crystal & case & functional & remark & piezoelectric constant d31 [pm/V] & piezoelectric constant d32 [pm/V] & piezoelectric constant d15 [pm/V] & piezoelectric constant d24 [pm/V] \\
\hline
Hf0.5Zr0.5O2:Ti (Pca2₁, Ti on 12.5% of cation sites) & no applied stress, random alloy modelled by one Hf14Zr14Ti4O64 SQS, single-domain, axis convention: 1 the longest axis, 3 parallel to P on the fluorite-referenced branch & r2SCAN+rVV10 & not checked against measurements; uncertain, as one strain is very soft & -10.4 & -2.9 & -7.0 & 7.7 \\